Calculated properties

[SevenNet-l3i5 (machine-learned potential)] TiMoS4 [P-6m2], neutral Ti interstitial, 24-atom cell, from the pure elements (remark: doubtful: it includes the strain energy of another functional's geometry): formation energy = -2.4 eV
[PBE+D3] calcium lanthanum aluminum oxide CaLaAlO4 [I4mm], neutral Ca-site vacancy (V(Ca)), 35-atom supercell, elemental reference states (remark: doubtful: it includes the strain energy of another functional's geometry): formation energy = 8.5 eV